First-principles data

According to r²SCAN+rVV10, Al_Ni in MgY2Ni (space group No. 123) (doped with 25% aluminum) has a density of states within about 0.4 eV of the Fermi level of 0.713 states/eV per atom.
According to DFT-PBEsol, Pt_Ru in TaRuCoZn (space group No. 216) (1 in every 8 substituted) has a density of states within about 0.4 eV of the Fermi level of 0.459 states/eV per atom.
At the rMS-RPBEl level, Ga_Fe in Fe2Al3Si (space group No. 227) (1 in every 8 substituted) (remark: doubtful: the average over energy may be far from the value at the Fermi level itself, and can even change the other way) shows a density of states within about 0.4 eV of the Fermi level of 0.501 states/eV per atom.
At the GFN1-xTB (tight binding) level, Se_S (site 1 of 6) in NbWMoS6 (space group No. 156) (1 in every 24 substituted) (remark: doubtful: it relaxed to a cell whose proportions differ from the given one's by over 8%) shows a density of states within about 0.4 eV of the Fermi level of 0.340 states/eV per atom.
At the DFT-r2SCAN level, Ti4ZnAlC2 (space group No. 38) shows a density of states within about 0.4 eV of the Fermi level of 0.530 states/eV per atom.
According to DFT-PBEsol, Hg_Au in Au2Ag7Sn3 (space group No. 38) (1 in every 6 substituted) (remark: doubtful) has a density of states within about 0.4 eV of the Fermi level of 0.322 states/eV per atom.
According to DFT-PBEsol, Ag_Ta in A15 Ta3Au (1 in every 24 substituted) (remark: doubtful: the average over energy may be far from the value at the Fermi level itself, and can even change the other way) has a density of states within about 0.4 eV of the Fermi level of 0.963 states/eV per atom.
According to optB88-vdW, V_Cu^× in PdCuAl2 (space group No. 123) (32-site supercell) has a density of states within about 0.4 eV of the Fermi level of 0.219 states/eV per atom.
At the OFR2 level, Al_Ni^× (next to 8 Al) in IrNi3CuAl5 (space group No. 99) (40-site supercell) shows a density of states within about 0.4 eV of the Fermi level of 0.287 states/eV per atom.
At the PBEsol+SOC level, SnGe5Si2 (space group No. 156) shows a density of states within about 0.4 eV of the Fermi level of 0.130 states/eV per atom.
According to r²SCAN+SOC, Si_Cu in infinite-layer SrCuO2 (doped with 25% silicon) has a density of states within about 0.4 eV of the Fermi level of 0.377 states/eV per atom.
At the HSE12s level, Zr2V3W (space group R-3m) shows a density of states within about 0.4 eV of the Fermi level of 1.224 states/eV per atom.
According to r²SCAN+D3(BJ)-ATM, V_Mg^× (site 2 of 3) in CaMg5Sc4 (space group No. 123) (40-site supercell) has a density of states within about 0.4 eV of the Fermi level of 0.993 states/eV per atom.
According to DFT-r2SCAN, S_Se (next to 5 Ag and 1 Te) in Ag4TeSe5 (space group No. 87) (1 in every 15 substituted) has a density of states within about 0.4 eV of the Fermi level of 0.459 states/eV per atom.
According to DFT-HSE06, V_O^× in Nb6O (space group No. 12) (28-site supercell) has a density of states within about 0.4 eV of the Fermi level of 0.697 states/eV per atom.
At the DFT-PBEsol level, Ga_Pd in pyrite-type palladium diselenide (1 in every 8 substituted) shows a density of states within about 0.4 eV of the Fermi level of 0.577 states/eV per atom.
At the DFT (LDA) level, PtTa2S4Se2 (space group No. 12) shows a density of states within about 0.4 eV of the Fermi level of 0.160 states/eV per atom.
At the SCAN+rVV10 level, Zn2AlTe4 (space group No. 111) shows a density of states within about 0.4 eV of the Fermi level of 0.539 states/eV per atom.
At the DFT-HSE06 level, V_Ir^× in Fe4IrCoSi2 (space group No. 115) (32-site supercell) shows a density of states within about 0.4 eV of the Fermi level of 0.277 states/eV per atom, a spin polarisation near the Fermi level of -8.34 %, a net spin moment of the cell of 48.88 μB and a largest spin moment on one atom of 3.163 μB.
At the DFT-r2SCAN level, Sr3MnN3 (space group No. 176) shows a density of states within about 0.4 eV of the Fermi level of 0.353 states/eV per atom, a spin polarisation near the Fermi level of 78.81 % and a largest spin moment on one atom of 1.381 μB.
According to DFT-PBEsol, Pt3Al (space group No. 221) has a density of states within about 0.4 eV of the Fermi level of 0.591 states/eV per atom.
At the DFT-PBEsol level, a neutral Ru vacancy (12-fold site) in Ru2Si (space group C2/m) (36-atom cell) shows a density of states within about 0.4 eV of the Fermi level of 0.664 states/eV per atom.
At the DFT-PBEsol level, ScCo3B2 (space group No. 191) shows a density of states within about 0.4 eV of the Fermi level of 0.605 states/eV per atom.
At the DFT-r2SCAN level, V_Mo^× in WMoGe4 (space group No. 65) (36-site supercell) shows a density of states within about 0.4 eV of the Fermi level of 0.187 states/eV per atom.
According to DFT-HSE06, NbTi2Si2C5 (space group No. 156) has a density of states within about 0.4 eV of the Fermi level of 0.259 states/eV per atom.
At the DFT-HSE06 level, Ru_Co in Mn2Fe3Co (space group No. 156) (1 in every 6 substituted) shows a density of states within about 0.4 eV of the Fermi level of 0.282 states/eV per atom, a spin polarisation near the Fermi level of -17.18 %, a net spin moment of the cell of 101.3 μB and a largest spin moment on one atom of 3.585 μB.
At the DFT-r2SCAN level, Rh_Co in Hf3Co (space group No. 63) (doped with 25% rhodium) shows a density of states within about 0.4 eV of the Fermi level of 1.095 states/eV per atom.
According to BEEF-vdW, Au_Al (next to 6 Al and 6 Co) in Co2Al5 (space group No. 194) (1 in every 20 substituted) (remark: doubtful: the average over energy may be far from the value at the Fermi level itself, and can even change the other way) has a density of states within about 0.4 eV of the Fermi level of 0.391 states/eV per atom.
At the r²SCAN+SOC level, TiTaWMo (space group No. 216) shows a density of states within about 0.4 eV of the Fermi level of 1.153 states/eV per atom.
At the OFR2 level, Ni substituting for Au (site 2 of 3) in Sr2Au4CuSi3 (space group P-4m2) (1 in 12) shows a density of states within about 0.4 eV of the Fermi level of 0.374 states/eV per atom.
According to DFT-HSE06, La2Au3CuAl4 (space group No. 115) has a density of states within about 0.4 eV of the Fermi level of 0.427 states/eV per atom.
At the DFT-r2SCAN level, Pd_Au in BaMg2Au (space group No. 160) (1 in every 8 substituted) shows a density of states within about 0.4 eV of the Fermi level of 0.660 states/eV per atom.